Formula, Symmetry, Functional, Energy of formation [eV/atom]
AlV2O4, P212121, r2SCAN+U, -2.69
CrV2O6, Pc, r2SCAN+U, -2.37
Fe3SnSi, P-6m2, r²SCAN, -0.01
Mn2FeCo, F-43m, r²SCAN, 0.04
FePd2Se2, Ibam, r²SCAN, -0.26
FePdSbO5, P-1, r2SCAN+U+rVV10, -1.37
KSiNH4F14, P1, r²SCAN, -1.90
Zr3Mn2GaN, Fd-3m, r²SCAN, -0.83
Sc3Co3RuPd2In3, Imm2, r²SCAN, -0.47
LaSn3Si3, P4/nmm, r²SCAN, -0.07
PbTiO2, P2/c, r2SCAN+U+rVV10, -2.43
Cu2WO6, Pc, r²SCAN, -1.28